{"formula": "CsGdMgS3", "sg": "Cmcm", "xc": "r2SCAN+rVV10", "distance to the convex hull [meV per atom]": 42, "atomization energy per atom [eV per atom]": 4.64, "mass density [g/cm³]": 4.00}
{"formula": "CoVO₄ (cobalt vanadium oxide)", "sg": "Cmcm", "xc": "r2SCAN+U", "compression modulus [GPa]": 122}
{"formula": "Ba₆Y₂Ti₄O₁₇ (barium yttrium titanium oxide)", "sg": "P6₃/mmc", "xc": "r2SCAN", "average electron effective mass [m_0]": 4.00}
{"formula": "Rh₂CuAl₈ intermetallic", "sg": "C2/m", "xc": "r2SCAN", "compression modulus [GPa]": 130}